When Si5C3Ge2 [C2] is calculated with PET-MAD-S 1.6 (machine-learned potential), the B0 is 140 GPa.
We ran TPSS on Pb substituting for Li (site 2 of 2) in Li2CdSiGe2 [R3m] (1 in 8) (remark: doubtful: it includes the strain energy of another functional's geometry) and found that its substitutional energy is 1.82 eV.
When the Hf2CN (11-20) surface [R-3m, #166] (8.1 Å thick layer) is calculated with DFT-PBEsol, the surface energy is 3.45 J/m2.
When the BaPd2SbBi (010) surface [Pmm2, #25] (12.2 Å thick layer) is calculated with DFT-PBE, the surface energy is 0.57 J/m2.